DFT results

* PtSn2Se2S4 (space group No. 8): rev-vdW-DF2 electron effective mass m* 0.37 m_0
* RuCoP2 (space group No. 11), (001) surface plane, 17.3 Å film: HSE06 hybrid DFT calculated energy gap 0.00 eV
* ZnNiRhV (space group No. 99), (110) surface plane, 5.7 Å film: r2SCAN meta-GGA density of states N(E) averaged over approximately EF ± 0.2 eV 0.822 states/eV per atom
* Na2HOBr (space group No. 11), (010) surface plane, 5.6 Å film: GGA-PBEsol surface energy σ 0.37 J m⁻²